Calculated properties

ordered Sn0.25Si0.75 (Imm2, orthorhombic), [001] axis strained uniaxially by +0.8%; mBEEF; energy relative to the unstrained cell 0.617 meV/atom; uniaxial stress, positive in tension 1.031 GPa
Ta2NaKO6 (Fm-3m, cubic), biaxially strained by -4.5% in the (001) plane, cell otherwise fixed; DFT-r2SCAN; energy relative to the unstrained cell 104.6 meV/atom; mean in-plane stress, positive in tension -33.14 GPa
ordered PbS0.6Se0.4 (R-3m, rhombohedral), [0001] axis strained uniaxially by -3%; SevenNet-l3i5 (machine-learned potential); energy relative to the unstrained cell 3.165 meV/atom; uniaxial stress, positive in tension -1.162 GPa
Bi2ScNaO6 (R3, rhombohedral), biaxially strained by +3% in the (0001) plane, cell otherwise fixed; DFT-r2SCAN; energy relative to the unstrained cell 22.04 meV/atom; mean in-plane stress, positive in tension 7.889 GPa